Calculated properties

DFT (r2SCAN) run on Cu₂TlS₂(101) surface in #139, film 7.1 angstroms in thickness finished: E_vac − E_F = 5.4 eV
DFT (PBEsol) run on WCoCuAl in P4mm, (110) surface, 3.9 Å film finished: magnetic moment = 0.2 μB per atom